{"formula": "α-quartz GeO₂", "sg": "P3₁21", "case": "uniaxially strained by -0.8% along [11̄00]", "observed": "unstrained GeO2 (hexagonal, quartz type, P3121): band gap = 6.6 eV", "xc": "HSE12s", "theoretical band gap [eV]": 5.91}